Compound, Space group, Method, Bulk modulus in HSE06 [GPa], Shear modulus in HSE06 [GPa], Young's modulus in HSE06 [GPa]
orthorhombic Li2NiO2, -, HSE, 110, 59, 150
CaBe4CN2, "P4/mmm, tetragonal", HSE, 169, 100, 252
ThSeS, "Pnma, orthorhombic", HSE, 101, 44, 115
In2GaAlO6, "P-6m2, hexagonal", HSE, 204, 92, 240
Sr2ZnO2Br2, I4/mmm, HSE, 26, 19, 46
LaAuSn, "F-43m, cubic", HSE, 75, 34, 89
Li2CN2, "Fdd2, orthorhombic", HSE, 47, 17, 46